We ran HSE06+D3(BJ) on orthorhombic SiS2 (space group Ibam) and found that its calculated widest gap near the Fermi level is 3.841 eV and its calculated gap between filled and empty levels is 3.841 eV.
When Co substituting for P (site 1 of 5) in BeP2 (space group C2/c) (1 in 48) is calculated with evGW@r2SCAN (remark: doubtful: the step to a band edge, which was taken from another method's bands, may not hold here), the calculated widest gap near the Fermi level is 1.137 eV and the calculated gap between filled and empty levels is 1.137 eV.
We ran HSE06+D3(BJ) on a Se-for-I substitution (Se_I) (site 3 of 4) in HgI2Cl (space group P1, #1) (1 out of 16) (remark: doubtful) and found that its calculated widest gap near the Fermi level is 1.456 eV.
We ran PBEsol on AlNaPH (space group P63mc, #186) and found that its calculated widest gap near the Fermi level is 2.165 eV and its calculated gap between filled and empty levels is 2.165 eV.
When ordered GeSe0.75Te0.25 (space group Pm, #6) is calculated with HSE06, the calculated widest gap near the Fermi level is 1.057 eV and the calculated gap between filled and empty levels is 1.057 eV.
We ran HSE06 on GaAlBN3 (space group P21) and found that its calculated widest gap near the Fermi level is 5.513 eV and its calculated gap between filled and empty levels is 5.513 eV.
We ran PBEsol on an Au-for-Cu substitution (Au_Cu) in CuFrF3 (space group I4/mcm, #140) (1 out of 6) and found that its calculated widest gap near the Fermi level is 2.179 eV and its calculated gap between filled and empty levels is 0.000 eV.
When a S-for-O substitution (S_O) in FrHO (space group Cmc21, #36) (x_S = 8.33%) is calculated with PBEsol, the calculated widest gap near the Fermi level is 2.191 eV and the calculated gap between filled and empty levels is 2.191 eV.